## AgZnGaSe3 (Cm), (010) surface, 10.0 Å film
N12-SX results
remark: doubtful: this k-mesh is coarse for a metal
CBM depth below vacuum: 3.69 eV

## Al2Te5 (C2/m, #12), two-dimensional structure, layer count 1
HISS+SOC results
CBM depth below vacuum: 3.49 eV